an individual F atom on the (0001) surface of Ru was studied in transition-state theory on PBEsol with r²SCAN+rVV10's prefactor (remark: the same calculation in r2SCAN+rVV10 missed its lab check on barriers; only a scale, as the barrier is under 3 kT), where its hopping rate per path in the easiest direction at 250 °C equals 3.9e+11 s⁻¹ and its hopping rate per path in the easiest direction at 400 °C equals 6.2e+11 s⁻¹.